Relaxed structures from a DFT study of As on N's site next to Ca on Ga's site in GaN (P63mc)

They can include metastable forms and reference structures, such as a clean host or a free molecule. Learned potentials proposed many of the starting structures, and made any amorphous part.

A periodic cell (AsCaGa149N149, charge +2, net moment 1 μB), relaxed in r2SCAN:
300
Lattice="15.919 0 0 -7.9595 13.7863 0 0 0 15.5531" pbc="T T T"
Ga 3.191 1.813 0.003
Ga 6.378 1.814 0.001
Ga 0.038 1.915 0.003
Ga 4.782 4.465 0.02
Ga 1.596 4.572 0.009
Ga -3.172 7.344 0.001
Ga 0.024 7.346 0.019
Ga 6.277 7.257 0.005
Ga 9.547 7.322 0.01
Ga -4.648 10.11 -0.001
Ga -1.561 10.113 0.002
Ga -6.33 12.925 0.002
Ga -3.166 12.865 0.001
Ga -0.002 12.902 -0.001
Ga 3.211 7.094 0.143
Ga 1.457 10.268 0.104
Ga 8.475 10.298 0.101
Ca 5.881 10.719 0.491
N -0.003 1.828 1.95
N 9.541 1.847 1.949
N 12.731 1.845 1.94
N 7.949 4.59 1.948
N -4.782 10.102 1.945
N -1.584 10.1 1.949
N 7.93 10.103 1.92
N -6.374 12.857 1.948
N 0.003 12.858 1.949
N 6.334 12.851 1.91
N 3.181 1.814 1.954
N 6.367 1.817 1.952
N 4.774 4.548 1.971
N -1.593 4.595 1.95
N 1.586 4.57 1.961
N 11.137 4.6 1.95
N 0.003 7.342 1.966
N 6.345 7.324 1.96
N 9.538 7.35 1.954
N -3.188 7.352 1.951
N 1.594 10.101 1.986
N -3.184 12.852 1.95
N 3.172 12.88 1.955
N 3.17 7.272 2.056
N 4.753 10.091 2.244
Ga 1.588 0.919 2.604
Ga 4.777 0.906 2.599
Ga 7.961 0.916 2.597
Ga 11.132 0.94 2.589
Ga 14.312 0.928 2.592
Ga 3.175 3.648 2.61
Ga 6.373 3.649 2.605
Ga -0.012 3.667 2.603
Ga 9.547 3.68 2.592
Ga 12.731 3.684 2.592
Ga -1.599 6.427 2.599
Ga 1.561 6.387 2.649
Ga 4.777 6.368 2.65
Ga 7.954 6.413 2.6
Ga 11.143 6.429 2.598
Ga 3.174 9.139 2.648
Ga -3.178 9.181 2.602
Ga -0.013 9.167 2.623
Ga 9.566 9.163 2.624
Ga -4.772 11.944 2.601
Ga -1.589 11.942 2.597
Ga 1.593 11.967 2.622
Ga 7.947 11.987 2.619
Ga 6.335 9.095 2.722
Ga 4.706 11.98 2.709
N 1.585 0.91 4.547
N 4.773 0.91 4.546
N 7.959 0.913 4.544
N 11.138 0.927 4.539
N 14.323 0.917 4.536
N -0.009 3.669 4.548
N 9.549 3.678 4.541
N 12.731 3.679 4.541
N -1.6 6.431 4.546
N 7.959 6.425 4.548
N 11.138 6.436 4.545
N -3.188 9.189 4.545
N 9.549 9.19 4.55
N -4.781 11.942 4.545
N -1.595 11.942 4.543
N 7.95 11.943 4.545
N 3.176 3.661 4.556
N 6.369 3.663 4.551
N 1.573 6.411 4.583
N 4.779 6.411 4.584
N -0.009 9.183 4.559
N 3.153 9.161 4.599
N 6.388 9.164 4.624
N 1.589 11.943 4.558
N 4.767 11.971 4.621
Ga -0.005 1.836 5.188
Ga 3.182 1.825 5.193
Ga 6.367 1.827 5.19
Ga 9.545 1.843 5.184
Ga 12.729 1.843 5.182
Ga -1.598 4.594 5.188
Ga 1.584 4.573 5.204
Ga 4.774 4.566 5.201
Ga 7.959 4.584 5.19
Ga 11.139 4.595 5.185
Ga -3.188 7.349 5.19
Ga -0.013 7.343 5.203
Ga 3.171 7.325 5.212
Ga 6.374 7.314 5.229
Ga 9.548 7.344 5.195
Ga -4.773 10.108 5.196
Ga -1.599 10.109 5.192
Ga 1.578 10.104 5.207
Ga 4.757 10.099 5.187
Ga 7.971 10.111 5.215
Ga -6.367 12.864 5.193
Ga -3.185 12.862 5.188
Ga -0.009 12.867 5.189
Ga 3.161 12.892 5.211
Ga 6.372 12.883 5.21
N 0.001 1.84 7.136
N 3.182 1.829 7.14
N 6.365 1.832 7.138
N 9.546 1.844 7.132
N 12.734 1.844 7.131
N -1.593 4.598 7.137
N 1.591 4.586 7.147
N 4.773 4.577 7.145
N 7.957 4.592 7.137
N 11.14 4.599 7.134
N -3.186 7.354 7.139
N -0.006 7.351 7.146
N 9.549 7.355 7.142
N -4.778 10.108 7.143
N -1.598 10.111 7.138
N 4.775 10.112 7.142
N 7.968 10.115 7.15
N -6.369 12.863 7.139
N -3.187 12.862 7.137
N -0.009 12.87 7.135
N 3.17 12.884 7.143
N 6.382 12.879 7.144
N 3.181 7.339 7.155
N 6.369 7.337 7.16
N 1.581 10.114 7.151
Ga 4.773 11.969 7.743
Ga 1.59 0.917 7.776
Ga 4.775 0.914 7.777
Ga 7.958 0.922 7.775
Ga 11.138 0.937 7.774
Ga 14.326 0.933 7.777
Ga -0.004 3.677 7.778
Ga 3.18 3.665 7.782
Ga 6.369 3.668 7.78
Ga 9.55 3.679 7.776
Ga 12.733 3.683 7.773
Ga -1.597 6.433 7.781
Ga 1.582 6.424 7.776
Ga 4.773 6.413 7.774
Ga 7.966 6.423 7.783
Ga 11.143 6.434 7.776
Ga -3.185 9.189 7.779
Ga -0.011 9.187 7.773
Ga 3.177 9.186 7.759
Ga 6.373 9.185 7.758
Ga 9.553 9.189 7.789
Ga -4.776 11.948 7.779
Ga -1.595 11.948 7.777
Ga 1.582 11.959 7.768
Ga 7.963 11.95 7.788
N 1.592 0.916 9.728
N 4.777 0.916 9.729
N 7.961 0.925 9.727
N 11.14 0.942 9.72
N 14.33 0.943 9.725
N 0.002 3.688 9.728
N 3.181 3.67 9.732
N 6.37 3.673 9.73
N 9.55 3.685 9.727
N 12.735 3.692 9.724
N -1.59 6.44 9.733
N 1.586 6.432 9.726
N 4.776 6.416 9.718
N 7.965 6.429 9.729
N 11.144 6.44 9.728
N -3.182 9.193 9.732
N -0.009 9.189 9.722
N 3.181 9.196 9.717
N 6.381 9.182 9.706
N 9.551 9.193 9.745
N -1.591 11.95 9.73
N 7.961 11.945 9.74
N -4.775 11.95 9.732
N 1.588 11.968 9.713
N 4.779 11.998 9.682
Ga 4.797 10.157 10.245
Ga 3.188 7.336 10.317
Ga 6.364 7.337 10.337
Ga 1.572 10.132 10.303
Ga 3.181 12.892 10.34
Ga 6.374 12.892 10.345
Ga 3.186 1.833 10.364
Ga 6.368 1.836 10.364
Ga 0.008 1.853 10.353
Ga 9.549 1.85 10.364
Ga 12.73 1.857 10.355
Ga -1.591 4.603 10.365
Ga 1.596 4.596 10.367
Ga 4.775 4.58 10.365
Ga 7.958 4.593 10.369
Ga 11.141 4.602 10.363
Ga 9.552 7.347 10.363
Ga -3.183 7.353 10.365
Ga 0.002 7.354 10.366
Ga -4.769 10.114 10.36
Ga -1.591 10.114 10.363
Ga 7.954 10.106 10.366
Ga -6.365 12.869 10.366
Ga -3.181 12.868 10.365
Ga -0.003 12.878 10.361
N 4.81 10.212 12.16
N 3.187 1.829 12.318
N 6.367 1.833 12.316
N 0.022 1.869 12.304
N 9.547 1.857 12.317
N 12.729 1.866 12.308
N -1.586 4.611 12.319
N 1.607 4.612 12.323
N 4.773 4.576 12.315
N 7.952 4.603 12.324
N 11.139 4.609 12.316
N 6.35 7.33 12.286
N -3.179 7.355 12.321
N 0.016 7.362 12.328
N 3.199 7.352 12.284
N 9.547 7.351 12.321
N -4.767 10.112 12.318
N -1.576 10.112 12.323
N 1.576 10.145 12.266
N -6.366 12.862 12.329
N -3.179 12.862 12.323
N 0.001 12.876 12.318
N 3.172 12.902 12.287
N 6.397 12.916 12.298
N 7.934 10.095 12.358
Ga 3.215 9.257 12.643
Ga 6.284 9.18 12.848
Ga 1.592 0.926 12.941
Ga 7.964 0.929 12.948
Ga 14.336 0.978 12.906
Ga 0.01 3.702 12.949
Ga 12.734 3.702 12.95
Ga 7.945 6.441 12.946
Ga -3.167 9.19 12.938
Ga 0.022 9.199 12.938
Ga 9.561 9.184 12.91
Ga -4.769 11.95 12.949
Ga 1.604 11.975 12.928
Ga 4.782 12.02 12.92
Ga 7.949 11.955 12.928
Ga 4.78 0.916 12.954
Ga 11.14 0.945 12.954
Ga 3.184 3.664 12.957
Ga 6.369 3.667 12.953
Ga 9.548 3.691 12.955
Ga -1.582 6.444 12.958
Ga 1.61 6.446 12.958
Ga 4.771 6.402 12.959
Ga 11.145 6.439 12.955
Ga -1.583 11.952 12.952
N 5.746 8.939 14.715
N 4.824 12.233 14.813
N 1.585 0.93 14.901
N 4.781 0.904 14.911
N 7.97 0.924 14.904
N 11.126 0.983 14.91
N 14.358 1.109 14.862
N 3.166 3.629 14.914
N 6.389 3.634 14.908
N 0.007 3.72 14.903
N 9.541 3.711 14.91
N 12.73 3.73 14.904
N 4.764 6.244 14.921
N 1.599 6.416 14.922
N -1.572 6.457 14.915
N 7.928 6.47 14.911
N 11.143 6.451 14.912
N -3.119 9.18 14.898
N 0.075 9.196 14.91
As 3.868 9.212 14.925
N 9.665 9.156 14.877
N -4.773 11.942 14.915
N -1.572 11.944 14.913
N 1.617 11.988 14.899
N 7.938 11.966 14.925
Ga 12.708 1.91 15.539
Ga 7.946 4.601 15.549
Ga 3.22 12.924 15.542
Ga 6.375 13.152 15.482
Ga 9.541 1.874 15.55
Ga -1.589 4.618 15.551
Ga 11.135 4.615 15.551

A periodic cell (AsCaGa149N149, charge +1), relaxed in r2SCAN:
300
Lattice="15.919 0 0 -7.9595 13.7863 0 0 0 15.5531" pbc="T T T"
Ga 9.526 1.837 0.002
Ga 6.435 1.918 0.05
Ga 7.976 4.605 0.005
Ga 1.574 4.718 0.002
Ga 4.835 4.746 0.014
Ga -3.181 7.318 0.005
Ga 9.55 7.317 0.002
Ga 3.189 7.405 0.005
Ga 6.392 7.388 0.004
Ga -4.75 9.966 0.016
Ga 4.763 10.105 0.005
Ga 7.948 10.071 0.003
Ga -3.212 12.758 0.029
Ga 6.319 12.837 -0.001
Ga -0.018 12.856 0.006
Ga -6.332 12.52 0.155
Ga 3.384 2.326 0.34
N 12.736 1.827 1.948
N 11.144 4.581 1.95
N -0.006 7.359 1.949
N 3.178 12.866 1.948
N 6.352 1.839 1.956
N 9.538 1.833 1.95
N -1.582 4.587 1.951
N 1.603 4.616 1.966
N 4.783 4.625 1.968
N 7.956 4.589 1.953
N -3.183 7.334 1.957
N 9.552 7.336 1.954
N 3.188 7.368 1.958
N 6.379 7.361 1.955
N -4.77 10.076 1.967
N -1.6 10.107 1.951
N 1.586 10.115 1.951
N 4.776 10.109 1.957
N 7.964 10.102 1.956
N -6.36 12.812 2.048
N -3.196 12.864 1.968
N -0.011 12.867 1.953
N 6.369 12.857 1.958
N 0.026 1.826 2.122
N 3.238 1.919 2.149
Ga 7.968 0.908 2.604
Ga 11.146 0.917 2.589
Ga 14.336 0.917 2.613
Ga 0.009 3.669 2.617
Ga 6.365 3.697 2.615
Ga 9.554 3.672 2.595
Ga 12.745 3.665 2.585
Ga -1.587 6.42 2.593
Ga 7.961 6.431 2.6
Ga 11.146 6.417 2.595
Ga 1.587 6.46 2.599
Ga 4.783 6.473 2.608
Ga -3.174 9.163 2.605
Ga -0.002 9.193 2.592
Ga 3.18 9.205 2.599
Ga 6.365 9.195 2.6
Ga 9.549 9.17 2.603
Ga -4.757 11.899 2.65
Ga -1.589 11.935 2.603
Ga 1.591 11.949 2.592
Ga 4.77 11.95 2.594
Ga 7.931 11.927 2.641
Ga 1.597 0.909 2.652
Ga 4.8 0.897 2.66
Ga 3.185 3.785 2.723
N 7.957 0.918 4.545
N 11.138 0.918 4.541
N 9.55 3.673 4.543
N 12.737 3.672 4.541
N -1.589 6.431 4.545
N 1.593 6.449 4.549
N 7.958 6.43 4.548
N 11.143 6.426 4.545
N -0.001 9.194 4.543
N 3.181 9.198 4.548
N 6.366 9.192 4.548
N 9.55 9.18 4.55
N -1.589 11.942 4.548
N 4.77 11.947 4.545
N 1.588 11.95 4.543
N 1.619 0.904 4.596
N 4.791 0.91 4.588
N 14.316 0.909 4.571
N 0.007 3.693 4.575
N 3.188 3.709 4.631
N 6.367 3.677 4.553
N 4.779 6.448 4.553
N -3.178 9.179 4.551
N -4.764 11.928 4.581
N 7.953 11.94 4.578
Ga 0 1.838 5.171
Ga 3.194 1.843 5.212
Ga 6.381 1.843 5.203
Ga 9.554 1.837 5.185
Ga 12.731 1.836 5.186
Ga -1.595 4.595 5.188
Ga 1.573 4.624 5.218
Ga 4.797 4.622 5.215
Ga 7.967 4.595 5.191
Ga 11.147 4.588 5.181
Ga -3.182 7.34 5.186
Ga 9.554 7.342 5.188
Ga -0.004 7.359 5.185
Ga 3.183 7.365 5.191
Ga 6.373 7.36 5.192
Ga -4.773 10.083 5.196
Ga -1.591 10.103 5.189
Ga 1.589 10.113 5.186
Ga 4.774 10.113 5.187
Ga 7.959 10.097 5.194
Ga -6.363 12.852 5.206
Ga -3.173 12.851 5.206
Ga 0.001 12.864 5.189
Ga 3.18 12.868 5.182
Ga 6.355 12.865 5.197
N -0.002 1.839 7.136
N 6.377 1.844 7.144
N 9.549 1.837 7.135
N 12.728 1.838 7.138
N -1.598 4.596 7.139
N 4.794 4.612 7.15
N 7.962 4.594 7.14
N 11.14 4.591 7.132
N -3.185 7.345 7.135
N 9.552 7.344 7.138
N -0.003 7.358 7.135
N 3.185 7.359 7.14
N 6.372 7.356 7.141
N -4.775 10.091 7.139
N -1.593 10.107 7.139
N 1.588 10.113 7.137
N 4.775 10.11 7.137
N 7.961 10.097 7.137
N -3.177 12.858 7.144
N -0.002 12.868 7.139
N 3.178 12.866 7.133
N 6.359 12.863 7.142
N 3.191 1.844 7.161
N 1.584 4.613 7.154
N -6.366 12.858 7.154
Ga 3.188 3.704 7.749
Ga 1.584 0.919 7.765
Ga 4.791 0.911 7.759
Ga 7.964 0.917 7.78
Ga 11.139 0.916 7.772
Ga 14.321 0.918 7.763
Ga -0.006 3.68 7.768
Ga 6.375 3.681 7.785
Ga 9.554 3.674 7.776
Ga 12.731 3.676 7.77
Ga -1.592 6.433 7.773
Ga 4.779 6.45 7.783
Ga 7.961 6.432 7.778
Ga 11.144 6.426 7.774
Ga 1.588 6.451 7.782
Ga -3.18 9.179 7.776
Ga -0.001 9.192 7.778
Ga 3.182 9.197 7.776
Ga 6.365 9.192 7.778
Ga 9.55 9.179 7.777
Ga -4.768 11.929 7.76
Ga -1.586 11.94 7.781
Ga 1.591 11.948 7.777
Ga 4.767 11.946 7.775
Ga 7.947 11.934 7.756
N 1.587 0.918 9.737
N 4.797 0.904 9.705
N 7.958 0.917 9.733
N 11.132 0.915 9.722
N 14.315 0.914 9.72
N -0.001 3.687 9.723
N 3.192 3.721 9.686
N 6.368 3.678 9.736
N 9.549 3.673 9.729
N 12.73 3.676 9.718
N -1.591 6.437 9.722
N 7.958 6.43 9.73
N 11.142 6.427 9.726
N 1.59 6.451 9.728
N 4.778 6.45 9.731
N -3.18 9.179 9.726
N -0.002 9.194 9.73
N 3.18 9.199 9.726
N 6.364 9.192 9.728
N 9.548 9.18 9.728
N -4.762 11.921 9.703
N -1.591 11.941 9.732
N 1.587 11.95 9.729
N 4.765 11.947 9.723
N 7.942 11.927 9.698
Ga 3.219 1.881 10.239
Ga 12.719 1.84 10.35
Ga -0.034 1.855 10.332
Ga 1.596 4.613 10.345
Ga -6.371 12.814 10.278
Ga -3.189 12.851 10.345
Ga 6.362 12.855 10.346
Ga 6.372 1.84 10.355
Ga 9.549 1.837 10.366
Ga -1.603 4.602 10.353
Ga 4.781 4.617 10.357
Ga 7.963 4.596 10.367
Ga 11.143 4.591 10.366
Ga -3.184 7.342 10.364
Ga 9.553 7.343 10.366
Ga -0.005 7.357 10.368
Ga 3.182 7.366 10.366
Ga 6.372 7.359 10.365
Ga -4.774 10.086 10.357
Ga -1.594 10.103 10.367
Ga 1.588 10.113 10.366
Ga 4.772 10.112 10.364
Ga 7.958 10.1 10.364
Ga -0.003 12.863 10.367
Ga 3.179 12.867 10.367
N 3.241 1.919 12.164
N -6.367 12.805 12.218
N 6.357 1.843 12.328
N 9.533 1.834 12.322
N 12.709 1.841 12.292
N -0.025 1.852 12.327
N -1.607 4.601 12.295
N 1.613 4.622 12.293
N 4.789 4.627 12.314
N 7.957 4.592 12.323
N 11.139 4.586 12.32
N -3.188 7.339 12.313
N 9.552 7.337 12.319
N -0.006 7.358 12.32
N 3.186 7.37 12.316
N 6.378 7.363 12.316
N -4.776 10.076 12.308
N -1.601 10.109 12.322
N 1.585 10.116 12.319
N 4.774 10.109 12.315
N 7.965 10.103 12.319
N 6.368 12.839 12.291
N -3.206 12.856 12.31
N -0.015 12.867 12.323
N 3.178 12.866 12.321
Ga 1.631 0.922 12.542
Ga 4.751 0.923 12.847
Ga 7.947 0.915 12.945
Ga 14.266 0.883 12.934
Ga 0.006 3.743 12.94
Ga 3.196 3.715 12.926
Ga 6.362 3.69 12.942
Ga 4.781 6.468 12.948
Ga -4.788 11.898 12.941
Ga 7.961 11.944 12.936
Ga 11.13 0.918 12.957
Ga 9.55 3.672 12.956
Ga 12.737 3.67 12.953
Ga -1.595 6.431 12.96
Ga 7.958 6.432 12.954
Ga 11.144 6.421 12.958
Ga 1.595 6.459 12.956
Ga -3.182 9.167 12.955
Ga -0.004 9.195 12.957
Ga 3.18 9.205 12.958
Ga 6.366 9.198 12.952
Ga 9.548 9.17 12.956
Ga -1.604 11.943 12.952
Ga 4.77 11.943 12.958
Ga 1.585 11.95 12.958
As 2.412 0.69 14.741
N 4.433 0.815 14.837
N 14.126 0.792 14.827
N 0.028 3.9 14.839
N 7.887 0.915 14.908
N 11.076 0.915 14.908
N 6.345 3.691 14.913
N 9.539 3.668 14.912
N 12.741 3.664 14.909
N 3.243 3.891 14.899
N 7.95 6.424 14.91
N 11.14 6.412 14.913
N -1.6 6.453 14.909
N 1.609 6.525 14.907
N 4.8 6.525 14.903
N -3.157 9.135 14.906
N 9.538 9.147 14.915
N -0.005 9.211 14.909
N 3.174 9.22 14.909
N 6.363 9.204 14.906
N -4.73 11.754 14.914
N -1.607 11.947 14.911
N 4.743 11.912 14.909
N 7.953 11.924 14.911
N 1.569 11.96 14.911
Ca 0.081 1.783 15.438
Ga 12.697 1.812 15.54
Ga -1.584 4.616 15.543
Ga -0.013 7.375 15.545
Ga 3.171 12.865 15.545
Ga 11.151 4.575 15.55
Ga -1.598 10.093 15.551
Ga 1.583 10.123 15.551

A periodic cell (AsCaGa149N149, net moment 1 μB), relaxed in r2SCAN:
300
Lattice="15.919 0 0 -7.9595 13.7863 0 0 0 15.5531" pbc="T T T"
Ga 0.004 1.835 0
Ga 3.177 1.835 0
Ga 6.347 1.862 0
Ga 12.754 1.862 0
Ga -1.604 4.567 0
Ga 1.591 4.594 0
Ga 4.785 4.567 0
Ga -4.807 10.115 0
Ga 7.988 10.115 0
Ga -6.369 12.874 0
Ga -3.186 12.868 -0.001
Ga 6.367 12.868 0
N 0.004 1.835 1.953
N 3.177 1.835 1.953
N 6.338 1.865 1.953
N 9.55 1.855 1.954
N 12.762 1.865 1.953
N -1.602 4.558 1.953
N 1.591 4.588 1.956
N 4.783 4.558 1.953
N 7.957 4.595 1.953
N 11.143 4.595 1.953
N -3.2 7.344 1.954
N -0.061 7.252 1.955
N 3.242 7.252 1.956
N 6.381 7.344 1.955
N 9.55 7.354 1.953
N -4.814 10.121 1.953
N -1.71 10.109 1.955
As 1.591 10.11 1.989
N 4.891 10.109 1.956
N 7.995 10.121 1.953
N -6.369 12.874 1.953
N -3.191 12.871 1.955
N 6.372 12.871 1.956
N -0.059 12.969 1.955
N 3.24 12.969 1.955
Ga 1.591 0.919 2.594
Ga 4.766 0.922 2.592
Ga 14.334 0.922 2.592
Ga 7.925 0.994 2.6
Ga 11.175 0.995 2.6
Ga 0.001 3.669 2.592
Ga 3.181 3.668 2.592
Ga 6.37 3.678 2.601
Ga 9.55 3.689 2.591
Ga 12.73 3.678 2.601
Ga -1.642 6.367 2.6
Ga 1.591 6.427 2.594
Ga 4.823 6.367 2.6
Ga 7.969 6.428 2.591
Ga 11.131 6.428 2.591
Ga -3.267 9.182 2.6
Ga 6.448 9.182 2.6
Ga 9.55 9.187 2.601
Ga -4.783 11.954 2.592
Ga -1.599 11.952 2.594
Ga 4.78 11.952 2.594
Ga 7.964 11.954 2.592
Ga -0.292 9.023 2.656
Ga 3.473 9.023 2.657
Ga 1.591 12.284 2.656
N 1.591 0.919 4.547
N 4.773 0.921 4.546
N 14.327 0.921 4.546
N -0.003 3.674 4.546
N 3.184 3.674 4.546
N 9.55 3.682 4.546
N 7.963 6.431 4.546
N 11.138 6.431 4.546
N -4.78 11.948 4.546
N 7.961 11.948 4.546
N 7.954 0.935 4.555
N 11.147 0.935 4.555
N 6.37 3.678 4.553
N 12.73 3.679 4.553
N -1.605 6.422 4.554
N 1.591 6.434 4.553
N 4.786 6.422 4.555
N -3.201 9.187 4.554
N -0.045 9.166 4.589
N 3.227 9.165 4.59
N 6.382 9.187 4.555
N 9.55 9.187 4.553
N -1.593 11.948 4.552
N 4.774 11.948 4.553
N 1.591 11.999 4.589
Ga 1.591 10.11 5.145
Ga 0.001 1.837 5.186
Ga 3.181 1.837 5.186
Ga 6.359 1.845 5.193
Ga 9.55 1.849 5.19
Ga 12.741 1.845 5.193
Ga -1.595 4.586 5.193
Ga 1.591 4.588 5.182
Ga 4.776 4.586 5.193
Ga 7.96 4.597 5.189
Ga 11.14 4.597 5.189
Ga -3.194 7.348 5.19
Ga -0.009 7.324 5.211
Ga 3.19 7.324 5.211
Ga 6.375 7.348 5.19
Ga 9.55 7.35 5.189
Ga -4.786 10.113 5.193
Ga -1.622 10.118 5.211
Ga 4.803 10.118 5.211
Ga 7.968 10.113 5.193
Ga -6.369 12.869 5.186
Ga -3.192 12.871 5.182
Ga -0.022 12.889 5.211
Ga 3.204 12.889 5.211
Ga 6.373 12.871 5.182
N 0 1.838 7.138
N 3.181 1.838 7.138
N 6.362 1.84 7.141
N 9.55 1.843 7.138
N 12.738 1.84 7.141
N -1.593 4.591 7.141
N 1.591 4.59 7.133
N 4.774 4.591 7.141
N 7.959 4.596 7.14
N 11.142 4.596 7.14
N -3.189 7.351 7.138
N 6.37 7.351 7.138
N 9.55 7.352 7.14
N -4.78 10.113 7.141
N 1.591 10.11 7.112
N 7.961 10.113 7.141
N -6.369 12.869 7.138
N -3.19 12.87 7.133
N 6.371 12.87 7.133
N -0.003 7.348 7.155
N 3.184 7.348 7.156
N -1.598 10.111 7.155
N 4.779 10.111 7.156
N -0.004 12.871 7.155
N 3.186 12.871 7.155
Ga 1.59 0.919 7.779
Ga 4.771 0.92 7.779
Ga 7.958 0.93 7.778
Ga 11.142 0.93 7.778
Ga 14.329 0.92 7.779
Ga 0 3.673 7.779
Ga 3.181 3.673 7.779
Ga 6.367 3.677 7.78
Ga 9.55 3.679 7.781
Ga 12.733 3.677 7.78
Ga -1.602 6.428 7.778
Ga 1.591 6.422 7.777
Ga 4.783 6.428 7.779
Ga 7.961 6.432 7.781
Ga 11.139 6.432 7.781
Ga -3.194 9.186 7.778
Ga 0.005 9.195 7.78
Ga 3.176 9.195 7.78
Ga 6.376 9.186 7.779
Ga 9.55 9.19 7.78
Ga 1.591 11.941 7.78
Ga -4.779 11.951 7.779
Ga -1.604 11.954 7.777
Ga 4.785 11.954 7.777
Ga 7.96 11.951 7.779
N 1.591 0.919 9.73
N 4.772 0.92 9.729
N 7.958 0.93 9.723
N 11.142 0.93 9.723
N 14.328 0.92 9.729
N -0.001 3.675 9.729
N 3.182 3.675 9.729
N 6.368 3.677 9.728
N 9.55 3.679 9.731
N 12.732 3.677 9.728
N -1.602 6.428 9.723
N 1.591 6.422 9.718
N 4.784 6.428 9.723
N 7.96 6.433 9.731
N 11.14 6.433 9.731
N -3.195 9.186 9.723
N 0.005 9.195 9.744
N 3.176 9.195 9.744
N 6.376 9.186 9.723
N 9.55 9.189 9.728
N -4.778 11.95 9.729
N 1.591 11.941 9.744
N 7.959 11.95 9.729
N -1.603 11.954 9.718
N 4.785 11.954 9.718
Ga -0.004 7.335 10.344
Ga 3.185 7.335 10.344
Ga -1.61 10.117 10.344
Ga 4.791 10.117 10.344
Ga -0.015 12.878 10.344
Ga 3.196 12.878 10.344
Ga -0.001 1.838 10.37
Ga 3.182 1.838 10.37
Ga 6.363 1.841 10.367
Ga 9.55 1.842 10.371
Ga 12.737 1.841 10.367
Ga -1.594 4.591 10.367
Ga 1.59 4.589 10.373
Ga 4.775 4.591 10.367
Ga 7.958 4.596 10.37
Ga 11.142 4.596 10.37
Ga -3.188 7.351 10.371
Ga 6.369 7.351 10.371
Ga 9.55 7.352 10.37
Ga -4.781 10.112 10.367
Ga 1.591 10.11 10.422
Ga 7.962 10.112 10.367
Ga -6.369 12.868 10.37
Ga -3.19 12.87 10.373
Ga 6.372 12.87 10.373
N 0.001 1.837 12.321
N 3.18 1.837 12.321
N 6.356 1.845 12.314
N 9.55 1.841 12.321
N 12.744 1.845 12.314
N -1.594 4.584 12.314
N 1.591 4.589 12.324
N 4.775 4.584 12.314
N 7.958 4.596 12.32
N 11.142 4.596 12.32
N -0.01 7.306 12.282
N 3.191 7.306 12.282
N -3.187 7.352 12.321
N 6.368 7.352 12.321
N 9.55 7.353 12.32
N -4.788 10.116 12.314
N -1.639 10.126 12.282
N 4.819 10.126 12.282
N 7.969 10.116 12.314
N -6.369 12.87 12.321
N -3.191 12.871 12.324
N -0.038 12.898 12.282
N 3.219 12.898 12.282
N 6.372 12.871 12.324
N 1.59 10.11 12.43
Ga -0.12 9.123 12.901
Ga 3.3 9.123 12.902
Ga 1.59 12.085 12.901
Ga 1.59 0.919 12.96
Ga 4.771 0.922 12.962
Ga 7.946 0.941 12.963
Ga 11.154 0.941 12.963
Ga 14.329 0.922 12.962
Ga -0.002 3.673 12.962
Ga 3.183 3.673 12.962
Ga 6.367 3.677 12.958
Ga 9.55 3.68 12.962
Ga 12.734 3.677 12.958
Ga -1.606 6.413 12.963
Ga 1.591 6.428 12.959
Ga 4.787 6.413 12.964
Ga 7.961 6.432 12.962
Ga 11.139 6.432 12.962
Ga -3.21 9.191 12.963
Ga 6.391 9.191 12.964
Ga 9.55 9.191 12.958
Ga -4.781 11.95 12.962
Ga 7.962 11.95 12.962
Ga -1.598 11.951 12.958
Ga 4.779 11.951 12.959
N -0.302 9.017 14.805
N 3.482 9.018 14.806
N 1.591 12.295 14.805
N 1.591 0.919 14.911
N 4.768 0.921 14.915
N 14.332 0.921 14.915
N 7.925 0.989 14.909
N 11.175 0.989 14.909
N 0.001 3.67 14.915
N 3.18 3.67 14.915
N 6.371 3.679 14.906
N 9.55 3.687 14.912
N 12.729 3.679 14.906
N -1.637 6.37 14.909
N 1.591 6.438 14.918
N 4.818 6.37 14.909
N 7.967 6.428 14.912
N 11.133 6.428 14.912
N -3.262 9.185 14.909
N 6.443 9.185 14.909
N 9.55 9.186 14.906
Ca 1.59 10.111 14.914
N -1.589 11.946 14.918
N 4.77 11.946 14.918
N -4.782 11.953 14.915
N 7.963 11.953 14.915
Ga 9.55 1.85 15.543
Ga 7.958 4.596 15.548
Ga 11.142 4.596 15.548
Ga -3.195 7.347 15.543
Ga -0.057 7.303 15.544
Ga 3.238 7.303 15.544
Ga 6.376 7.347 15.543
Ga 9.55 7.353 15.548
Ga -1.664 10.087 15.544
Ga 4.845 10.087 15.544
Ga -0.017 12.94 15.544
Ga 3.198 12.941 15.544
